Simulation summary

compound & symmetry & theory & remark & result \\
\hline
PbZn$_{7}$O$_{8}$ (lead zinc oxide) & P3m1 & r²SCAN+rVV10 & - & hole effective mass (harmonic mean over directions) 2.588 m0 \\
SnMo$_{3}$S$_{2}$Se$_{6}$ & P3m1 & HSE06+D3(BJ) & doubtful: it includes the strain energy of another functional's geometry & heat of formation -0.55 eV/atom \\
SrLaCd2Si2 & Pmma & HSE06 & doubtful: it includes the strain energy of another functional's geometry & heat of formation -0.43 eV/atom \\
Na$_{3}$CaYS$_{4}$ (sodium calcium yttrium sulfide) & P$\bar{4}$3m & PBEsol & - & average volume per atom 26.7 Å³/atom \\